Calculated properties

When anatase TiO2 co-doped with 1 Al and 1 P on Ti sites per 8 formula units (lowest arrangement found, stress-free, space group P1, the ideal anatase cell's axes a ≤ b, single domain at 0 K and fixed strain) is calculated with PBEsol (remark: the same calculation in r2SCAN+rVV10 missed its lab check; the cell is polar, so this may be a frozen ferroelectric's response), the mean static dielectric constant ε_0 is 31.4, the static dielectric constant ε_0 in the a direction is 32.2, the zero-frequency dielectric constant for E ∥ b is 42.4 and the zero-frequency relative permittivity for E ∥ c is 19.6. When rutile-structured TiO2 with 2 erbium substituted for titanium and 1 missing oxygen atom per 8 formula units (lowest arrangement found, stress-free, space group Imm2, the ideal rutile cell's axes a ≤ b, single domain at 0 K and fixed strain) is calculated with LDA (remark: the same calculation in r2SCAN+rVV10 missed its lab check; undoped rutile TiO2 comes out much too soft), the mean static dielectric constant ε_0 is 32.3, the static dielectric constant ε_0 in the a direction is 29.4, the zero-frequency dielectric constant for E ∥ b is 29.4 and the zero-frequency relative permittivity for E ∥ c is 38.2. When the polar Pca2₁ phase of ZrO2 with 6.25 cat.% Y and 6.25 cat.% Nb ((001) film at -2% biaxial strain, one quasi-random Zr28Y2Nb2O64 cell) is calculated with r2SCAN (remark: not checked against measurements), the mean static dielectric constant at fixed strain is 25.0, the low-frequency dielectric constant along the growth direction at constant strain is 27.6, the ε_∞ (mean) is 5.08, the ε_11^S (static, a = long axis) is 21.3, the static dielectric tensor component ε_22 at constant strain is 26.0 and the clamped static relative permittivity along the polar axis c is 27.6. When polar orthorhombic (Pca21) ZrO2 with Gd on 12.5% of the cation sites and Ta on 12.5% of the cation sites (stress-free, one quasi-random Zr24Gd4Ta4O64 cell) is calculated with PBEsol, the mean static dielectric constant at fixed strain is 28.0, the ε_11^S (static, a = long axis) is 23.6, the static dielectric tensor component ε_22 at constant strain is 31.0 and the clamped static relative permittivity along the polar axis c is 29.4. We ran r²SCAN+rVV10 with PBEsol's Born charges and ε∞ on rutile TiO2 ((110) film clamped to the lattice of IrO2, space group Cmm2, the ideal rutile cell's axes a ≤ b, single domain at 0 K and fixed strain) (remark: this method missed its lab check; the cell is polar, so this may be a frozen ferroelectric's response; undoped rutile TiO2 comes out much too soft) and found that its mean static dielectric constant ε_0 is 73.9, its through-thickness static relative permittivity is 94.8, its static dielectric constant ε_0 in the a direction is 86.0, its zero-frequency dielectric constant for E ∥ b is 86.0 and its zero-frequency relative permittivity for E ∥ c is 49.5. We ran HSE06 on the polar o-phase of HfO2 (Pca2_1) with Si substituting 3.12% of the cations and 3.12% of the O sites left vacant without charge compensation (stress-free, one quasi-random Hf31SiO62 cell) (remark: not checked against measurements) and found that its mean static dielectric constant at fixed strain is 21.5, its ε_∞ (mean) is 4.69, its ε_11^S (static, a = long axis) is 19.0, its static dielectric tensor component ε_22 at constant strain is 23.8 and its clamped static relative permittivity along the polar axis c is 21.8. When t-ZrO2 (P42/nmc) (clamped to the polar phase's (011) plane at -1% biaxial strain, in its own lowest orientation) is calculated with PBEsol (remark: the same calculation in r2SCAN+rVV10 missed its lab check), the mean static dielectric constant at fixed strain is 55.5, the out-of-plane static permittivity at fixed strain, fourfold axis in plane is 94.5, the ε_min^S (static, smallest principal value) is 19.4, the intermediate principal value of the clamped static dielectric tensor is 52.5 and the largest eigenvalue of the static dielectric tensor at fixed strain is 94.5. We ran PBEsol on Sn-substituted Pca2₁ Hf0.5Zr0.5O2, 18.8% of cation sites (stress-free, one quasi-random Hf13Zr13Sn6O64 cell) and found that its mean static dielectric constant at fixed strain is 24.5, its ε_11^S (static, a = long axis) is 20.1, its static dielectric tensor component ε_22 at constant strain is 26.0 and its clamped static relative permittivity along the polar axis c is 27.5. We ran PBEsol on Sr-site-substituted SrTiO3 in the perovskite structure (3 Ba per 4 f.u.) (lowest arrangement found, stress-free, space group Pm, pseudocubic axes a ≤ b ≤ c, single domain at 0 K and fixed strain) (remark: the same calculation in r2SCAN+rVV10 missed its lab check; a lower form of the perovskite cell exists; functionals disagree over twofold along one direction; the cell is polar, so this may be a frozen ferroelectric's response; omits the quantum motion that keeps real SrTiO3 non-polar) and found that its mean static dielectric constant ε_0 is 78.4, its static dielectric constant ε_0 in the a direction is 88.5, its zero-frequency dielectric constant for E ∥ b is 73.4 and its zero-frequency relative permittivity for E ∥ c is 73.4. When Si-substituted ZrO2 (monoclinic, P21/c) with a Si cation fraction of 6.25% (clamped to the polar phase's (001) plane at -3% biaxial strain, in its own lowest orientation, one quasi-random Zr30Si2O64 cell) is calculated with LDA (remark: not checked against measurements), the mean static dielectric constant at fixed strain is 18.9, the out-of-plane static dielectric constant (constant strain, long axis parallel to the film normal, twofold axis perpendicular to it) is 15.9, the ε_∞ (mean) is 5.25, the ε_min^S (static, smallest principal value) is 15.8, the intermediate principal value of the clamped static dielectric tensor is 19.6 and the largest eigenvalue of the static dielectric tensor at fixed strain is 21.1. We ran r²SCAN+rVV10 with PBEsol's Born charges and ε∞ on a superlattice built from repeated rutile TiO2/ZrO2 (100) bilayers (1 and 1 cation planes in turn, stress-free, space group Cmc21, the ideal rutile cell's axes, single domain at 0 K and fixed strain) (remark: this method missed its lab check; the cell is polar, so this may be a frozen ferroelectric's response; undoped rutile TiO2 comes out much too soft) and found that its mean static dielectric constant ε_0 is 43.0, its static permittivity ε_⊥ perpendicular to the layers is 42.2, its static dielectric constant ε_0 in the a direction is 42.2, its zero-frequency dielectric constant for E ∥ b is 42.2 and its zero-frequency relative permittivity for E ∥ c is 44.6. When polar orthorhombic Hf0.5Zr0.5O2 (space group 29) with cation-site Be at 3.12% and compensating O vacancies on 1.56% of the O sublattice ((111) film at +2% biaxial strain, one quasi-random Zr16Hf15BeO63 cell) is calculated with LDA (remark: not checked against measurements), the mean static dielectric constant at fixed strain is 25.1, the low-frequency dielectric constant along the growth direction at constant strain is 24.9, the ε_∞ (mean) is 5.22, the ε_11^S (static, a = long axis) is 21.0, the static dielectric tensor component ε_22 at constant strain is 27.7 and the clamped static relative permittivity along the polar axis c is 26.6. When polar orthorhombic (Pca21) Hf0.5Zr0.5O2 ((001) film at 0% biaxial strain, one quasi-random Hf16Zr16O64 cell) is calculated with LDA (remark: not checked against measurements), the mean static dielectric constant at fixed strain is 22.7, the low-frequency dielectric constant along the growth direction at constant strain is 23.0, the ε_∞ (mean) is 5.33, the ε_11^S (static, a = long axis) is 20.1, the static dielectric tensor component ε_22 at constant strain is 25.1 and the clamped static relative permittivity along the polar axis c is 23.0. We ran LDA on Al-substituted perovskite SrTiO3 (1 Al_Ti + 1 H_i per 4 f.u.) (lowest arrangement found, stress-free, space group P1, pseudocubic axes a ≤ b ≤ c, single domain at 0 K and fixed strain) (remark: the same calculation in r2SCAN+rVV10 missed its lab check; the cell is polar, so this may be a frozen ferroelectric's response; omits the quantum motion that keeps real SrTiO3 non-polar) and found that its mean static dielectric constant ε_0 is 100, its static dielectric constant ε_0 in the a direction is 43.4, its zero-frequency dielectric constant for E ∥ b is 186 and its zero-frequency relative permittivity for E ∥ c is 70.8. We ran LDA on monoclinic ZrO2 (space group P21/c) in which lanthanum substitutes for 12.5% of the cations, filling one by one consecutive cation layers normal to b of the polar phase, and 3.12% of the oxygen sites are left empty to compensate (stress-free, Zr28La4O62 cell) and found that its mean static dielectric constant at fixed strain is 21.0, its ε_min^S (static, smallest principal value) is 18.5, its intermediate principal value of the clamped static dielectric tensor is 21.6 and its largest eigenvalue of the static dielectric tensor at fixed strain is 23.0. When P21/c-phase Hf0.5Zr0.5O2 with 6.25% of cation sites La, 6.25% of cation sites Sc and 3.12% of O sites vacant to compensate charge (stress-free, one quasi-random Hf14Zr14La2Sc2O62 cell) is calculated with PBEsol, the mean static dielectric constant at fixed strain is 19.8, the ε_min^S (static, smallest principal value) is 17.0, the intermediate principal value of the clamped static dielectric tensor is 20.4 and the largest eigenvalue of the static dielectric tensor at fixed strain is 22.0. When the polar Pca2₁ phase of Hf0.5Zr0.5O2 with 6.25 cat.% Y and 6.25 cat.% Ta ((001) film at -2% biaxial strain, one quasi-random Hf14Zr14Y2Ta2O64 cell) is calculated with LDA (remark: not checked against measurements), the mean static dielectric constant at fixed strain is 21.9, the low-frequency dielectric constant along the growth direction at constant strain is 22.9, the ε_∞ (mean) is 5.35, the ε_11^S (static, a = long axis) is 19.2, the static dielectric tensor component ε_22 at constant strain is 23.5 and the clamped static relative permittivity along the polar axis c is 22.9. When tetragonal (P42/nmc) ZrO2 with Ce on 12.5% of the cation sites, with the dopants filling adjacent cation planes in turn, normal to the polar phase's b axis (stress-free, Zr28Ce4O64 cell) is calculated with LDA (remark: the same calculation in r2SCAN+rVV10 missed its lab check), the mean static dielectric constant at fixed strain is 38.9, the ε_min^S (static, smallest principal value) is 23.1, the intermediate principal value of the clamped static dielectric tensor is 43.7 and the largest eigenvalue of the static dielectric tensor at fixed strain is 49.8. We ran PBEsol on Ti-substituted Hf0.5Zr0.5O2 (monoclinic, P21/c) with a Ti cation fraction of 3.12% (stress-free, one quasi-random Zr16Hf15TiO64 cell) and found that its mean static dielectric constant at fixed strain is 20.0, its ε_min^S (static, smallest principal value) is 16.2, its intermediate principal value of the clamped static dielectric tensor is 20.8 and its largest eigenvalue of the static dielectric tensor at fixed strain is 23.1. We ran LDA on the anatase polymorph of TiO2 doped substitutionally with 1 Ga (for Ti) and interstitially with 1 Li per 8 formula units (lowest arrangement found, stress-free, space group P222, the ideal anatase cell's axes a ≤ b, single domain at 0 K and fixed strain) (remark: the same calculation in r2SCAN+rVV10 missed its lab check) and found that its mean static dielectric constant ε_0 is 49.8, its static dielectric constant ε_0 in the a direction is 60.3, its zero-frequency dielectric constant for E ∥ b is 60.3 and its zero-frequency relative permittivity for E ∥ c is 28.8. We ran PBEsol on Ruddlesden-Popper Sr2TiO4 with 2 Sr replaced by Ba per 4 formula units (lowest arrangement found, stress-free, space group Pmma, the ideal Ruddlesden-Popper cell's axes a ≤ b, single domain at 0 K and fixed strain) (remark: the same calculation in r2SCAN+rVV10 missed its lab check) and found that its mean static dielectric constant ε_0 is 102, its static dielectric constant ε_0 in the a direction is 142, its zero-frequency dielectric constant for E ∥ b is 142 and its zero-frequency relative permittivity for E ∥ c is 21.4. When tetragonal (P42/nmc) HfO2 with In on 6.25% of the cation sites and compensating vacancies on 1.56% of the O sites (stress-free, one quasi-random Hf30In2O63 cell) is calculated with r²SCAN+rVV10 (remark: this method missed its lab check; the tetragonal cell is distorted, and is tetragonal only on average), the mean static dielectric constant at fixed strain is 30.3, the ε_min^S (static, smallest principal value) is 19.1, the intermediate principal value of the clamped static dielectric tensor is 34.1 and the largest eigenvalue of the static dielectric tensor at fixed strain is 37.7. We ran LDA on monoclinic (P21/c) Hf0.5Zr0.5O2 with Yb on 6.25% of the cation sites and compensating vacancies on 1.56% of the O sites (stress-free, one quasi-random Hf15Zr15Yb2O63 cell) and found that its mean static dielectric constant at fixed strain is 18.1, its ε_min^S (static, smallest principal value) is 15.1, its intermediate principal value of the clamped static dielectric tensor is 18.9 and its largest eigenvalue of the static dielectric tensor at fixed strain is 20.3. When Sc-substituted m-phase ZrO2 (P21/c) with a Sc cation fraction of 6.25% and a compensating O-vacancy fraction of 1.56% (clamped to the polar phase's (111) plane at +3% biaxial strain, in its own lowest orientation, one quasi-random Zr30Sc2O63 cell) is calculated with PBEsol (remark: not checked against measurements), the mean static dielectric constant at fixed strain is 22.0, the out-of-plane static dielectric constant (constant strain, long axis ~55° and twofold axis ~55° from the film normal, normal inside the obtuse angle) is 22.1, the ε_∞ (mean) is 5.39, the ε_min^S (static, smallest principal value) is 18.1, the intermediate principal value of the clamped static dielectric tensor is 23.0 and the largest eigenvalue of the static dielectric tensor at fixed strain is 24.8.